Calculated properties

| compound | symmetry | method | VB1–VB2 splitting [eV] |
|---|---|---|---|
| WMo3Te4Se4 | P3m1 | r²SCAN+rVV10 | 0.11 |